MnCo₃Ga₄ (P4/mmm), +2% [001] uniaxial strain
functional: PBEsol+DMFT
maximum long-time d-shell magnetic moment in the paramagnetic phase: 2.682 μB
instantaneous d-shell moment (maximum over sites): 3.073 μB